Simulation summary

LDA predicts that orthorhombic ordered Cd₀.₂₅Zn₀.₇₅Se₀.₂₅Te₀.₇₅ (Amm2) (biaxially strained by +0.5% in the (010) plane) has a calculated band gap of 0.79 eV.